Calculated properties

Q: What does DFT-PBEsol give for Co$_2$PtCu$_4$ (No. 1)?
A: The calculated band gap is 0.00 eV.

Q: What does DFT (LDA) give for ZnTaVO6 (Cm)?
A: The calculated band gap is 2.12 eV.

Task: estimate the DFT-PBEsol result for Ca$_2$Al$_3$Se$_6$ (No. 12).
Answer: density of states within about 0.4 eV of the Fermi level 0.351 states/eV per atom, shear modulus (Hill average) 25.61 GPa, Young's modulus (Hill average) 66.28 GPa, highest zone-centre vibration of the computed cell 346.3 cm⁻¹, Poisson's ratio (Hill average) 0.294 and longitudinal speed of sound in a polycrystal 4.554 km/s

Task: estimate the SOGGA result for Cu incorporated on the Ni sublattice in ZrFeNi$_4$ (No. 216) (on 1 of 16 sublattice sites) (remark: doubtful: it includes the strain energy of another functional's geometry).
Answer: substitution energy 0.45 eV